We ran revPBE+D3(BJ) on GeLi2MgO4 (space group C2/m) (remark: doubtful: it includes the strain energy of another functional's geometry) and found that its energy of formation is -2.22 eV per atom. When a sheet of GaSb (two layers, turned 180°, Sb over Ga) is calculated with r2SCAN+D3(BJ), the work function is 4.43 eV. We ran DFT-r2SCAN on Al2Co4TaTi (space group P4/mmm) (1 + 1 superlattice) and found that its density of states within about 0.4 eV of the Fermi level is 0.458 states/eV per atom and its spin polarisation near the Fermi level is 30.62 %. When TiCrCoNiSb2 (space group R3m) (1 + 1 superlattice) is calculated with DFT-PBEsol, the energy of formation is -0.31 eV per atom.